Q: What does HSE06 on r²SCAN+rVV10 geometries give for Y-substituted rutile TiO2 (8-f.u. supercell, 2 Y_Ti, 1 oxygen vacancy) (min-energy config. found, (001) film, -2% biaxial strain, SG Imm2) (remark: not checked against measurements)?
A: The calculated E_gap is 4.2 eV.

Task: estimate the optB88-vdW//rev-vdW-DF2 result for the reaction NH3* + Br* → NH2* + HBr* on N-terminated ε-TaN(10-11) (remark: not checked against measurements).
Answer: ΔE of reaction with adsorbates at infinite separation 1.50 eV

Task: estimate the optB88-vdW//rev-vdW-DF2 result for MoO2Br2(ads) → MoOBr2(ads) + O(ads) on the Mo(111) surface (remark: the same calculation in rev-vdW-DF2 missed its lab check; it probably has a faster way to split).
Answer: reaction barrier measured from the adsorbed reactant 0.69 eV and transition-state energy relative to the gas-phase reactant -5.65 eV

Q: What does HSE06 on r²SCAN geometries give for an In atom (bonded to 5 O at 2.05 to 2.15 Å) in amorphous In-Ga-Zn-O (In:Ga:Zn = 2:2:1) (undefected host, quenched structure no. 8) (remark: such values missed their lab check, which had only other elements; a learned potential made the glass; the sign means little, as η is near 1)?
A: The ¹¹⁵In NQCC (C_Q) is 226 MHz.

Task: estimate the r²SCAN+rVV10//rev-vdW-DF2 result for the reaction Ti(CH3CH(CH2)CH3)(N(CH3)2)2Cl* → Ti(CH3C(CH2)CH3)(N(CH3)2)2Cl* + H* on Al-terminated γ-TiAl(110) (remark: the same calculation in rev-vdW-DF2 missed its lab check; the slab's lower magnetic state isn't used; further bonds break past the saddle).
Answer: reaction barrier measured from the adsorbed reactant 1.33 eV

Q: What does rev-vdW-DF2 give for Al(dmap)(CH3) adsorbed on Al/Ni-terminated NiAl(110) (dmap: 1-dimethylamino-2-propoxide) (remark: this method missed its lab check)?
A: The ΔEf (vs. Al(s), CH4(g), H2O(g), NH3(g), H2(g)) is 1.89 eV.

Task: estimate the CCSD(T)//ωB97X-D3(BJ) result for the gas-phase dissociative electron attachment e⁻ + Co(CO)(NO)(OH2) → Co(NO)(OH2)⁻ (as loosely held pieces) + CO (remark: not checked against measurements; some of this molecule's thresholds have a large triples correction).
Answer: thermodynamic threshold energy at 0 K 1.26 eV

Q: What does LAK on r²SCAN geometries give for a Ga atom (bonded to 4 O; 3.44 Å from the defect) at an O vacancy (charge +2; the missing O was bonded to 2 In and 2 Zn; nearest metals Zn at 2.2 Å, In at 2.4 Å, In at 2.5 Å, Zn at 2.7 Å and Ga at 3.4 Å) in amorphous In-Ga-Zn-O (In:Ga:Zn = 3:1:1) (remark: such values missed their lab check; a learned potential made the glass; the sign means little, as η is near 1)?
A: The quadrupole interaction constant C_Q of the ⁷¹Ga nucleus is -9.2 MHz.

Q: What does HSE06-D3(BJ)//r²SCAN+rVV10 give for the etch step (*Ge)2(*GeH)GeF + HF(g) → (*Ge)(*GeH)GeF2 + *GeH (HF breaking the Ge-Ge back bond) on Ge(100)-(2×1), with one H on each dimer atom (1.28 nm² cell) (remark: r2SCAN+rVV10 missed its lab check on barriers)?
A: The Ea (from the adsorbed state) is 1.87 eV, the transition state energy ETS referenced to the free reactants is 1.38 eV and the reverse activation energy is 1.18 eV.

Task: estimate the r2SCAN meta-GGA result for an O atom (bonded to 1 In and 2 Ga; 3.19 Å from the defect) at an O vacancy holding one H (charge -1; as H on metal; the missing O was bonded to 2 In and 1 Ga; nearest metals Ga at 1.7 Å, In at 2.3 Å, In at 2.4 Å, Ga at 3.1 Å and In at 3.2 Å) in amorphous In-Ga-O with In:Ga = 1:1 (remark: such values missed their lab check; a learned potential made the glass; metals trap two of the electrons, and in HSE06 such forms are almost never as stable as charge +1).
Answer: ¹⁷O quadrupole coupling constant (C_Q) 4.32 MHz and quadrupolar asymmetry 0.56

Task: estimate the RPA+rSE@PBEsol//r²SCAN+rVV10 result for HNMe2 adsorbed on hydroxylated monoclinic ZrO2(-111), with 4.5 bridging OH per nm² (adsorbed without dissociation, 0.75/nm²) (remark: not checked against measurements).
Answer: energy of adsorption, negative when adsorption is favorable -1.42 eV

Task: estimate the HSE06 on r²SCAN geometries result for a Zn atom (bonded to 4 O; 3.24 Å from the defect) at interstitial H (charge -1; as a hydroxyl; nearest metals Zn at 2.5 Å, Ga at 2.6 Å, Zn at 2.6 Å, Ga at 2.8 Å and In at 2.8 Å) in amorphous InGaZnO4 cooled from the melt at 270 K/ps (remark: such values missed their lab check; a learned potential made the glass; it may ionize in a larger cell; metals trap two of the electrons, and in HSE06 such forms are almost never as stable as charge +1).
Answer: zinc-67 quadrupolar coupling C_Q -30.1 MHz